First-principles data

formula	symmetry	case	measured	method	remark	result
CuBr	-	sheet, on the lattice of CuI	-	LDA	-	calculated minimum direct energy gap 1.963 eV
Sb6Se2Te7	C2/m, No. 12	-	-	HSE06	-	calculated band gap Eg 0.44 eV
LaNi2P2	I4/mmm	-	-	PBE	-	product of resistivity and electron mean free path along the c direction 12.91 10⁻¹⁶ Ω m²
ScAl3B2N6	Cm, No. 8	-	-	PET-MAD-S 1.6 (machine-learned potential)	-	average volume per atom 10.2 Å^3/atom
HfPtS4	P2/m, No. 10	-	-	rev-vdW-DF2	-	average nearest-neighbor distance at the 6-coordinate Hf site 2.541 Å
In2ClI	Amm2, No. 38	+1.5% uniaxial strain parallel to [010]	-	LDA (VWN)	-	calculated band gap Eg 0.86 eV
Ba2ZrTiO6	Fm-3m	-2% biaxial strain in the (001) plane	-	PBEsol	without LO-TO splitting	highest Γ-point phonon frequency 823 cm-1
high quartz (SiO2)	-	P = 4 GPa	SiO2 (amorphous, fused silica) at ambient pressure: band gap = 9.0 eV (298 K)	PBEsol	-	calculated band gap Eg 5.73 eV
NaBrF	I4/mmm	at 4.5 GPa	-	LDA	-	average volume per atom 16.1 Å^3/atom
Sn3MgO4	Amm2, No. 38	-	-	PET-MAD-S 1.6+D3(BJ) (machine-learned potential)	-	average volume per atom 17.5 Å^3/atom
SnGe3TeSe3	Pm, No. 6	-	-	optB86b-vdW	-	hole effective mass (harmonic mean over directions) 0.385 m_0
PF4Cl	P4/nmm, No. 129	-	-	LDA	-	calculated band gap Eg 2.74 eV